Compound & Space group & measured & Theory & Result \\
\hline
Ag2S2SeTe & Cmc21 & - & r²SCAN+rVV10 shifted to the HSE06 gap & zero-frequency electronic refractive index 2.80; electronic contribution to the dielectric constant 7.84; 589 nm refractive index 3.33; zero-frequency electronic birefringence Δn(0) 0.313; Δn at 589 nm 0.567; lowest photon energy with direct absorption coefficient α_dir ≥ 1 μm⁻¹ 2.33 eV \\
C15H13Cl2NOS & P-1 & - & r²SCAN+rVV10 shifted to the HSE06 gap & zero-frequency electronic refractive index 2.03; electronic contribution to the dielectric constant 4.13; 589 nm refractive index 2.44; zero-frequency electronic birefringence Δn(0) 0.926; Δn at 589 nm 1.746; lowest photon energy with direct absorption coefficient α_dir ≥ 1 μm⁻¹ 2.42 eV \\
AuPSr2 & Fm-3m & - & r²SCAN+rVV10 shifted to the HSE06 gap & zero-frequency electronic refractive index 4.12; electronic contribution to the dielectric constant 17.0; 589 nm refractive index 2.77; lowest photon energy with direct absorption coefficient α_dir ≥ 1 μm⁻¹ 1.33 eV; calculated excess of the optical onset over the energy gap 0.43 eV; lowest photon energy with direct absorption coefficient α_dir ≥ 10 μm⁻¹ 1.34 eV \\
BaFeNa2O8V2 & C2/m & - & r²SCAN+U shifted to the HSE06 gap & zero-frequency electronic refractive index 2.02; electronic contribution to the dielectric constant 4.08; 589 nm refractive index 2.13; zero-frequency electronic birefringence Δn(0) 0.042; Δn at 589 nm 0.074; lowest photon energy with direct absorption coefficient α_dir ≥ 1 μm⁻¹ 2.59 eV \\
CaGa2O12Se4 & P-1 & - & r²SCAN shifted to the HSE06 gap & zero-frequency electronic refractive index 1.89; electronic contribution to the dielectric constant 3.55; 589 nm refractive index 1.92; zero-frequency electronic birefringence Δn(0) 0.126; Δn at 589 nm 0.134; Abbe's number 39 \\
LiMo4Nd2O16Tl & C2/c & - & r²SCAN shifted to the HSE06 gap & zero-frequency electronic refractive index 2.12; electronic contribution to the dielectric constant 4.51; 589 nm refractive index 2.19; zero-frequency electronic birefringence Δn(0) 0.034; Δn at 589 nm 0.039; Abbe's number 23 \\
GaGeKO4 & P31c & - & r²SCAN shifted to the HSE06 gap & zero-frequency electronic refractive index 1.62; electronic contribution to the dielectric constant 2.62; 589 nm refractive index 1.64; zero-frequency electronic birefringence Δn(0) 0.023; Δn at 589 nm 0.025; Abbe's number 48 \\
C4H14Br2N2NiO6 & P21/c & - & r²SCAN+U+rVV10 shifted to the HSE06 gap & zero-frequency electronic refractive index 1.67; electronic contribution to the dielectric constant 2.80; 589 nm refractive index 1.69; zero-frequency electronic birefringence Δn(0) 0.035; Δn at 589 nm 0.036; Abbe's number 47 \\
NiO6Se2 & P21/c & - & r²SCAN+U shifted to the HSE06 gap & zero-frequency electronic refractive index 2.40; electronic contribution to the dielectric constant 5.77; 589 nm refractive index 2.70; zero-frequency electronic birefringence Δn(0) 0.179; Δn at 589 nm 0.266; lowest photon energy with direct absorption coefficient α_dir ≥ 1 μm⁻¹ 2.58 eV \\
As2HgSr2 & Cmc21 & - & r²SCAN+rVV10 shifted to the HSE06 gap & zero-frequency electronic refractive index 3.28; electronic contribution to the dielectric constant 10.8; 589 nm refractive index 3.70; zero-frequency electronic birefringence Δn(0) 0.183; Δn at 589 nm 0.275; lowest photon energy with direct absorption coefficient α_dir ≥ 1 μm⁻¹ 0.91 eV \\
AcNaPb2Se4 & I4/mmm & - & r²SCAN+rVV10 shifted to the HSE06 gap & zero-frequency electronic refractive index 3.21; electronic contribution to the dielectric constant 10.3; 589 nm refractive index 4.12; zero-frequency electronic birefringence Δn(0) 0.067; Δn at 589 nm 0.102; lowest photon energy with direct absorption coefficient α_dir ≥ 1 μm⁻¹ 1.44 eV \\
Cs4F10Ni3 & Cmce & - & r²SCAN+U shifted to the HSE06 gap & zero-frequency electronic refractive index 1.54; electronic contribution to the dielectric constant 2.38; 589 nm refractive index 1.55; zero-frequency electronic birefringence Δn(0) 0.003; Δn at 589 nm 0.003; Abbe's number 75 \\
Cs2HoS4Tb & P-3m1 & - & r²SCAN+rVV10 shifted to the HSE06 gap & zero-frequency electronic refractive index 2.18; electronic contribution to the dielectric constant 4.75; 589 nm refractive index 2.28; zero-frequency electronic birefringence Δn(0) 0.052; Δn at 589 nm 0.064; Abbe's number 16 \\
CrO6W2 & P3 & - & r²SCAN+U shifted to the HSE06 gap & zero-frequency electronic refractive index 2.92; electronic contribution to the dielectric constant 8.52; 589 nm refractive index 2.62; zero-frequency electronic birefringence Δn(0) 0.059; Δn at 589 nm 0.357; lowest photon energy with direct absorption coefficient α_dir ≥ 1 μm⁻¹ 0.64 eV \\
AgBrO4Tc & C2/m & - & r²SCAN shifted to the HSE06 gap & zero-frequency electronic refractive index 2.77; electronic contribution to the dielectric constant 7.68; zero-frequency electronic birefringence Δn(0) 1.691; Δn at 589 nm 2.324; lowest photon energy with direct absorption coefficient α_dir ≥ 1 μm⁻¹ 1.57 eV; calculated excess of the optical onset over the energy gap 0.14 eV \\
Ca2KRbSb2 & P4mm & - & r²SCAN+rVV10 shifted to the HSE06 gap & zero-frequency electronic refractive index 2.42; electronic contribution to the dielectric constant 5.86; 589 nm refractive index 2.80; zero-frequency electronic birefringence Δn(0) 0.020; Δn at 589 nm 0.009; lowest photon energy with direct absorption coefficient α_dir ≥ 1 μm⁻¹ 2.45 eV \\
Cl15MnPa6 & Fmm2 & - & r²SCAN+U+rVV10 shifted to the HSE06 gap & zero-frequency electronic refractive index 2.62; electronic contribution to the dielectric constant 6.88; 589 nm refractive index 2.23; zero-frequency electronic birefringence Δn(0) 0.683; Δn at 589 nm 0.086; lowest photon energy with direct absorption coefficient α_dir ≥ 1 μm⁻¹ 0.91 eV \\
NbBr5 (niobium pentabromide) & P-1 & - & r²SCAN+rVV10 shifted to the HSE06 gap & zero-frequency electronic refractive index 2.39; electronic contribution to the dielectric constant 5.73; 589 nm refractive index 2.77; zero-frequency electronic birefringence Δn(0) 0.251; Δn at 589 nm 0.473; lowest photon energy with direct absorption coefficient α_dir ≥ 1 μm⁻¹ 2.54 eV \\
Br2CN2SrYb & Cm & - & r²SCAN shifted to the HSE06 gap & zero-frequency electronic refractive index 1.88; electronic contribution to the dielectric constant 3.52; 589 nm refractive index 1.93; zero-frequency electronic birefringence Δn(0) 0.218; Δn at 589 nm 0.236; Abbe's number 17 \\
K2SiAs2 & Ibam & - & r²SCAN+rVV10 shifted to the HSE06 gap & zero-frequency electronic refractive index 2.46; electronic contribution to the dielectric constant 6.05; 589 nm refractive index 2.79; zero-frequency electronic birefringence Δn(0) 0.397; Δn at 589 nm 0.659; lowest photon energy with direct absorption coefficient α_dir ≥ 1 μm⁻¹ 2.15 eV \\
C14H10N4O6 & P21/c & - & r²SCAN+rVV10 shifted to the HSE06 gap & zero-frequency electronic refractive index 1.90; electronic contribution to the dielectric constant 3.60; 589 nm refractive index 2.02; zero-frequency electronic birefringence Δn(0) 0.501; Δn at 589 nm 0.684; Abbe's number 6.4 \\
H2LiNO3S & Pca21 & H2LiNO3S (phase not stated): refractive index 1.507 (at 589 nm, middle principal value), size of the birefringence 0.007 (at 589 nm) & r²SCAN shifted to the HSE06 gap & zero-frequency electronic refractive index 1.54; electronic contribution to the dielectric constant 2.36; 589 nm refractive index 1.55; zero-frequency electronic birefringence Δn(0) 0.004; Δn at 589 nm 0.005; Abbe's number 80 \\
KO3RbTi & P21/m & - & r²SCAN shifted to the HSE06 gap & zero-frequency electronic refractive index 1.79; electronic contribution to the dielectric constant 3.21; 589 nm refractive index 1.82; zero-frequency electronic birefringence Δn(0) 0.068; Δn at 589 nm 0.072; Abbe's number 37 \\
CrO3V & C2 & - & r²SCAN+U shifted to the HSE06 gap & zero-frequency electronic refractive index 2.33; electronic contribution to the dielectric constant 5.43; 589 nm refractive index 2.45; zero-frequency electronic birefringence Δn(0) 0.077; Δn at 589 nm 0.118; Abbe's number 11 \\
C13H17BrO5S & P21 & - & r²SCAN+rVV10 shifted to the HSE06 gap & zero-frequency electronic refractive index 1.68; electronic contribution to the dielectric constant 2.83; 589 nm refractive index 1.71; zero-frequency electronic birefringence Δn(0) 0.124; Δn at 589 nm 0.138; Abbe's number 35 \\
Br3RbSr & R-3 & - & r²SCAN+rVV10 shifted to the HSE06 gap & zero-frequency electronic refractive index 1.63; electronic contribution to the dielectric constant 2.67; 589 nm refractive index 1.66; zero-frequency electronic birefringence Δn(0) 0.003; Δn at 589 nm 0.004; Abbe's number 37 \\
Rb3Ag2CeF9 & P-3m1 & - & r²SCAN shifted to the HSE06 gap & zero-frequency electronic refractive index 1.84; electronic contribution to the dielectric constant 3.40; 589 nm refractive index 2.51; zero-frequency electronic birefringence Δn(0) 0.115; Δn at 589 nm 1.033; lowest photon energy with direct absorption coefficient α_dir ≥ 1 μm⁻¹ 1.34 eV \\
KNiIO6 (potassium nickel(IV) periodate) & P312 & - & r²SCAN shifted to the HSE06 gap & zero-frequency electronic refractive index 2.06; electronic contribution to the dielectric constant 4.24; 589 nm refractive index 2.18; zero-frequency electronic birefringence Δn(0) 0.279; Δn at 589 nm 0.364; Abbe's number 10 \\
CaHgO7P2 & P-1 & - & r²SCAN shifted to the HSE06 gap & zero-frequency electronic refractive index 1.76; electronic contribution to the dielectric constant 3.10; 589 nm refractive index 1.78; zero-frequency electronic birefringence Δn(0) 0.041; Δn at 589 nm 0.046; Abbe's number 46 \\
Ba6S5Te & C2/m & - & r²SCAN+rVV10 shifted to the HSE06 gap & zero-frequency electronic refractive index 2.15; electronic contribution to the dielectric constant 4.64; 589 nm refractive index 2.27; zero-frequency electronic birefringence Δn(0) 0.002; Δn at 589 nm 0.003; Abbe's number 11 \\
Ag3Cl8Pa & C222 & - & r²SCAN+rVV10 shifted to the HSE06 gap & zero-frequency electronic refractive index 1.93; electronic contribution to the dielectric constant 3.74; 589 nm refractive index 2.00; zero-frequency electronic birefringence Δn(0) 0.032; Δn at 589 nm 0.039; lowest photon energy with direct absorption coefficient α_dir ≥ 1 μm⁻¹ 2.88 eV \\
CsSeTeY & R3m & - & r²SCAN+rVV10 shifted to the HSE06 gap & zero-frequency electronic refractive index 2.38; electronic contribution to the dielectric constant 5.67; 589 nm refractive index 2.60; zero-frequency electronic birefringence Δn(0) 0.068; Δn at 589 nm 0.139; lowest photon energy with direct absorption coefficient α_dir ≥ 1 μm⁻¹ 2.98 eV \\